DFT results

We ran LAK with a full core hole on r²SCAN geometries on the mean spectrum of 8 random O atoms in melt-quenched amorphous InGaZnO4 (quench rate 270 K/ps) (defect-free quenched configuration #1, spectral broadening 1 eV, measured ZnO peak used as the energy calibration standard) (remark: such values missed their lab check; a learned potential made the glass) and found that its O K-edge absorption onset at a cross section of 0.25 Mb is 531.93 eV, its centre of gravity of the oxygen K-edge X-ray absorption spectrum over 528–548 eV is 538.41 eV and its O K-edge absorption peak energy (single peak) is 534.4 eV.